- CuGaI2Br2 (P-4): DD-r²SCANH with spin-orbit coupling E_g^dir − E_g (DD-r2SCANH) 0.00 eV
- hexagonal Sr2SbI (P63/mmc, No. 194): DD-r²SCANH with spin-orbit coupling E_g^dir − E_g (DD-r2SCANH) 0.30 eV
- monoclinic Li3Cu3V2O8 (Pm, No. 6): DD-r²SCANH with spin-orbit coupling E_g^dir − E_g (DD-r2SCANH) 0.00 eV
- tetragonal beryllium metaphosphate (I-42d, No. 122): DD-r²SCANH E_g^dir − E_g (DD-r2SCANH) 0.00 eV
- trigonal Rb2GeBr6 (P-3m1, No. 164): DD-r²SCANH with spin-orbit coupling E_g^dir − E_g (DD-r2SCANH) 0.06 eV
- triclinic CaGe2O5: DD-r²SCANH with spin-orbit coupling E_g^dir − E_g (DD-r2SCANH) 0.03 eV
- K2CuVS4 (Fddd): DD-r²SCANH with spin-orbit coupling E_g^dir − E_g (DD-r2SCANH) 0.21 eV
- orthorhombic KLi2NbO4 (Ama2, No. 40): DD-r²SCANH with spin-orbit coupling E_g^dir − E_g (DD-r2SCANH) 0.12 eV
- orthorhombic Cs2CuVSe4 (Fddd, No. 70): DD-r²SCANH with spin-orbit coupling E_g^dir − E_g (DD-r2SCANH) 0.29 eV
- tetragonal BaMg2Sb2 (I4/mmm, No. 139): DD-r²SCANH with spin-orbit coupling E_g^dir − E_g (DD-r2SCANH) 0.23 eV
- monoclinic TlGa2ClF6 (Cm, No. 8): DD-r²SCANH with spin-orbit coupling E_g^dir − E_g (DD-r2SCANH) 0.00 eV
- rhombohedral HfNF (R-3m, No. 166): DD-r²SCANH with spin-orbit coupling E_g^dir − E_g (DD-r2SCANH) 0.00 eV
- monoclinic Lu2WO6 (P2/c, No. 13): DD-r²SCANH with spin-orbit coupling E_g^dir − E_g (DD-r2SCANH) 0.00 eV
- tetragonal BaPtF4 (I4/mcm, No. 140): DD-r²SCANH with spin-orbit coupling E_g^dir − E_g (DD-r2SCANH) 0.00 eV
- orthorhombic Ca2BrCl3 (I212121, No. 24): DD-r²SCANH with spin-orbit coupling E_g^dir − E_g (DD-r2SCANH) 0.00 eV
- RbBi2IF6 (Imm2): DD-r²SCANH with spin-orbit coupling E_g^dir − E_g (DD-r2SCANH) 0.32 eV